r²SCAN+rVV10 run on Cs2LiSb2Sc (space group Ibam), 121Sb Mössbauer spectrum finished: Sb Mössbauer isomer shift with respect to InSb = 1.24 mm/s, eQV_zz(Sb) = -4.24 mm/s, principal component of the electric field gradient at the antimony site = 9.67 ×10²¹ V/m², antimony electric field gradient (EFG) asymmetry parameter = 0.25
DFT-r2SCAN run on monoclinic aluminum niobate finished: m*_h,b = 3.1 m₀, effective hole mass along a direction tilted 13° from the normal to the a–b plane = 3.9 m₀, hole band mass in a direction inclined at 13° to [100] = 6.5 m₀
DFT-r2SCAN run on Ca5SrZn6 (space group Cmmm) (remark: metallic, and in good metals electrons carry most of the heat) finished: B/G = 1.50, longitudinal elastic wave velocity (v_l) = 4.20 km/s, S-wave velocity V_S = 2.50 km/s, average elastic wave velocity v_m = 2.76 km/s, θ_D = 281 K, minimum lattice thermal conductivity κ_min = 0.59 W m⁻¹ K⁻¹
r²SCAN+rVV10 run on C6H6F4N2O3 (space group P21) finished: C 2p PDOS per atom integrated over occupied states = 2.1, occupied C 2p band centre relative to the VBM = -6.34 eV, H 1s PDOS per atom integrated over occupied states = 0.5, occupied H 1s band centre relative to the VBM = -6.57 eV, O 2p PDOS per atom integrated over occupied states = 4.7, occupied O 2p band centre relative to the VBM = -3.47 eV
DFT-r2SCAN run on Cu9Si2Sr3 (space group Immm) finished: width of the hyperbolic region = 0.00 eV, interband ε_2 averaged over 800–2500 nm = 27
DFT-r2SCAN run on In5Mn (space group I4/mcm) finished: d_NN(Mn–In) = 2.78 Å
DFT-r2SCAN run on Ge2RhZr (space group Pbam) finished: Ge 4p PDOS per atom integrated over occupied states = 2.8, centre of gravity of the occupied Ge 4p states with respect to the Fermi energy = -3.81 eV
DFT-r2SCAN run on Ba2CdLi2 (space group Immm) finished: magnetization = 0.006 T, spin polarisation at the Fermi level = -38 %